Simulation summary

When Ca$_3$BiClBr$_2$ in P4/mmm, No. 123 is calculated with SevenNet-0+D3(BJ) (machine-learned potential), the elastic constant C44 is 6.50 GPa, the Poisson's ratio (Hill average) is 0.330, the longitudinal speed of sound in a polycrystal is 3.709 km/s, the transverse speed of sound in a polycrystal is 1.868 km/s and the elastic Debye temperature is 196.4 K.
When the silver tin bismuth arsenide Ag$_{12}$Sn$_2$BiAs in I4/mmm, No. 139 is calculated with MACE-MPA-0 (machine-learned potential), the elastic constant C44 is 20.15 GPa, the Poisson's ratio (Hill average) is 0.398, the longitudinal speed of sound in a polycrystal is 3.048 km/s, the transverse speed of sound in a polycrystal is 1.254 km/s and the elastic Debye temperature is 156.6 K.
When ZrMo7 in P4/mmm is calculated with EAM (force field), the elastic constant C44 is 106.2 GPa, the Poisson's ratio (Hill average) is 0.311, the longitudinal speed of sound in a polycrystal is 6.403 km/s, the transverse speed of sound in a polycrystal is 3.352 km/s and the elastic Debye temperature is 441.5 K.
When Nb2CoAl3 in R-3m is calculated with SevenNet-l3i5 (machine-learned potential), the elastic constant C44 is 80.90 GPa, the Poisson's ratio (Hill average) is 0.290, the longitudinal speed of sound in a polycrystal is 6.636 km/s, the transverse speed of sound in a polycrystal is 3.607 km/s and the elastic Debye temperature is 487.2 K.
We ran MACE-MPA-0+D3(BJ) (machine-learned potential) on Ir$_4$Sb$_4$TeS$_3$ in R3, No. 146 and found that its elastic constant C44 is 90.07 GPa, its Poisson's ratio (Hill average) is 0.284, its longitudinal speed of sound in a polycrystal is 5.039 km/s, its transverse speed of sound in a polycrystal is 2.766 km/s and its elastic Debye temperature is 341.9 K.
We ran PET-OMat-S (machine-learned potential) on LaSrZn$_2$Sn$_2$ intermetallic in P-3m1, No. 164 and found that its elastic constant C44 is 28.11 GPa, its Poisson's ratio (Hill average) is 0.216, its longitudinal speed of sound in a polycrystal is 3.764 km/s, its transverse speed of sound in a polycrystal is 2.264 km/s and its elastic Debye temperature is 246.1 K.
When CuCo$_4$ intermetallic in I4/m, No. 87 is calculated with PET-OMat-S (machine-learned potential), the elastic constant C44 is 121.0 GPa, the Poisson's ratio (Hill average) is 0.309, the longitudinal speed of sound in a polycrystal is 5.605 km/s, the transverse speed of sound in a polycrystal is 2.945 km/s and the elastic Debye temperature is 440.5 K.
We ran SevenNet-l3i5 (machine-learned potential) on the vanadium titanium zirconium nitride VTi$_5$ZrN$_7$ in R3m, No. 160 and found that its elastic constant C44 is 139.7 GPa, its Poisson's ratio (Hill average) is 0.317, its longitudinal speed of sound in a polycrystal is 8.763 km/s, its transverse speed of sound in a polycrystal is 4.538 km/s and its elastic Debye temperature is 706.6 K.